Within DFT-r2SCAN, tetragonal CdFe2S4 (I-4) is found to have a formation energy of -0.58 eV per atom.
tetragonal Co8Ir2Pd9Sn (P4/mmm) was studied in DFT-r2SCAN, where its bulk modulus equals 190 GPa.
cubic PaOs (Pm-3m) was studied in DFT-r2SCAN, where its volume equals 20.2 Å³ per atom.
Hf3B (Pnma) was studied in DFT-r2SCAN, where its volume equals 17.9 Å³ per atom.
Within DFT-r2SCAN, monoclinic La2PtO5 (C2/c) is found to have a density of 8.32 g/cm³, an energy above competing phases of 54 meV/atom and a cohesive energy of 6.03 eV/atom.
The (211) surface of cubic VRh (Pm-3m) was studied in DFT-r2SCAN (remark: perhaps lowered by a distortion), where its surface energy equals 2.12 J/m².
Within PBEsol+DMFT at 600 K with a fixed double counting, tetragonal NiPd2 (I4/mmm) (double counting: fixed, kelvin: 600) is found to have a magnetic ions' share of the states at the poorer edge of the gap by DMFT, taken as 0 if there is no gap or a wide band sets it of 0.00 %.
rhombohedral Mn6TeO12 (R-3) was studied in DFT-HSE06, where its calculated band gap equals 2.07 eV.
Within r2SCAN+rVV10, Cu3Pd(P2O7)2 (P-1) is found to have a shear modulus of 38 GPa and a Young's modulus of 95 GPa.
tetragonal AgMg2(PO4)2 (I4cm) was studied in DFT-r2SCAN, where its density equals 3.04 g/cm³, its energy above competing phases equals 45 meV/atom and its cohesive energy equals 5.09 eV/atom.
AuRhGe2S6 (P21/c) was studied in r2SCAN+rVV10, where its density equals 5.21 g/cm³, its energy above competing phases equals 3 meV/atom and its cohesive energy equals 4.05 eV/atom.
Within r2SCAN+rVV10, Al2GeSiTe6 (P1) is found to have a volume of 32.8 Å³ per atom.
monoclinic Zn3Be3Se4S2 (Cm) was studied in DFT-r2SCAN, where its magnetic moment equals 0.00 μB per atom.
tetragonal SrTiCu (I4/mmm) was studied in DFT-r2SCAN, where its formation energy equals -0.01 eV per atom.
monoclinic SrMo2O6 (C2/m) was studied in DFT-r2SCAN, where its density equals 4.96 g/cm³, its energy above competing phases equals 82 meV/atom and its cohesive energy equals 5.81 eV/atom.
Within DFT-r2SCAN, monoclinic NiMnTi2N4 (P2/c) is found to have a formation energy of -1.01 eV per atom.